Calculated properties

Task: estimate the DFT-r2SCAN result for a Si dangling bond (backed by three O) with added Br near the interface of SiO2 on Si(110) (4.3 Å into the amorphous SiO2 from interface 2) (remark: one site in one model; the site was built around H, so may be tight; a lower structure may be missing; not checked against measurements).
Answer: passivation reaction energy (negative if exothermic) exchanging atoms with Br2 molecules (Fermi level at mid-gap of Si) -2.65 eV and passivation reaction energy (negative if exothermic) from HBr, releasing 1/2 H2 (Fermi level at mid-gap of Si) -2.11 eV